DFT results

crystal & system & theory & lowest Wiberg bond order from As to the ligand's phosphoryl O & highest As–phosphoryl O Wiberg bond index to the ligand & WBI_min(As–OH) & largest Wiberg index between arsenic and any coordinated OH⁻ \\
\hline
[As(H$_2$PO$_4$)$_2$(OH)$_4$]- (solvent: water) & octahedral, singlet, ligand bound by 2 phosphoryl O, protonated at phosphoryl O ×4; ligand, in any protonation state: phosphate & ωB97M-V/SMD//B3LYP-D4 with no outer waters & 0.46 & 0.53 & 0.61 & 0.67 \\